First-principles data

Rb2HgGeSe4 [I-42m] was studied in vdW-DF3-opt2, where its average electron effective mass equals 0.46 mₑ. cubic Ga2V3C [P4_132] was studied in N12 (remark: doubtful: it includes the strain energy of another functional's geometry), where its ΔH_f equals -0.5 eV per atom. Within r2SCAN, the neutral C_i defect in tetragonal CuRh2Zr [P4/mmm] (32-atom cell, from the pure elements) (remark: doubtful) is found to have an E_f of -0.6 eV. The neutral Zn_i defect in monoclinic ordered Cd0.625Zn0.375Se [Cm] (32-atom cell) was studied in HISS, where its calculated maximum bandgap in the neighbourhood of the Fermi energy equals 0.831 eV and its calculated energy gap between occupied and unoccupied states equals 0.831 eV. Within N12, the Mn_Ti defect in ilmenite nickel titanium trioxide (12.5% Mn) (remark: not the ground state; doubtful: the moment doesn't fit the electron count, so bands are partly filled on this k-mesh) is found to have a net μ_spin per cell of 16.25 Bohr magnetons and a max. atomic spin moment m_s of 1.474 Bohr magnetons. Within r2SCAN+rVV10, a (001)-oriented tetragonal ScBa2O4 surface [I4/mmm] (19.8 Å film) is found to have a work function φ of 4.4 eV. rhombohedral TlFeO3 [R-3] was studied in LDA (remark: not the ground state), where its net magnetization equals 0.5 μ_B/atom. Within r2SCAN, MgNiO3 [R-3] (remark: doubtful) is found to have a harmonic average of the effective mass of holes over crystal directions of 5.949 mₑ. Within PBEsol, monoclinic ZrSrAs2O8 [C2/m] is found to have an isotropic shear modulus μ (Hill approximation) of 34.16 GPa, an E_VRH of 84.26 GPa, a Hill-averaged Poisson ratio of 0.233, an aggregate compressional wave velocity V_P of 4.823 km s⁻¹, an aggregate shear-wave velocity V_S of 2.844 km s⁻¹ and an elastic Debye temperature θ_D of 380.8 K. Within r2SCAN, Y6BiP2Te3 [P-1] is found to have a unit-cell edge length a of 4.215 Å, a b-axis lattice constant of 8.634 Å and a lattice constant c of 9.603 Å. monoclinic Ru9Sc18Mg25Ca2 [Cm] (close pair) was studied in r2SCAN+D3(BJ)-ATM, where its DOS near E_F (about ±0.4 eV) equals 0.430 states/eV per atom and its defect pairing energy (negative when pairing is favourable) equals 0.171 eV. Within GLLB-SC, tetragonal Tl2TeCl4IBr [I4] is found to have a harmonic average of the effective mass of holes over crystal directions of 1.581 mₑ. Within HSE06, a (010)-oriented orthorhombic TiWNb2O8 surface [Cmmm] (6.9 Å film) is found to have a DOS near E_F (about ±0.2 eV) of 0.236 states/eV per atom. The neutral H_i defect in triclinic Sn2La6Te3S [P-1] (36-atom cell, from the pure elements) was studied in BEEF-vdW (remark: doubtful: it includes the strain energy of another functional's geometry), where its E_f equals -0.2 eV. Within MACE-MPA-0 (machine-learned potential), monoclinic ordered Hf0.25Zr0.75O2 [Pm] is found to have a volume of 10 Å³ per atom. Within SG4, the neutral Al_Ga defect (site 1 of 5) in monoclinic AlGa5AsSb5 [Pm] (24-atom cell, from the pure elements) is found to have an E_f of 0.0 eV.